Simulation summary

Task: estimate the r²SCAN result for O3 Sb1 Sr1 (R-3).
Answer: volume per atom 14 Å^3/atom

Task: estimate the r²SCAN result for enargite-type copper(I) tetrathiophosphate (-1% biaxial strain in the (010) plane).
Answer: longest S–X distance (X = first-shell neighbor) 2.306 Å and out-of-plane strain ε⊥ for the (010) orientation 0.890 %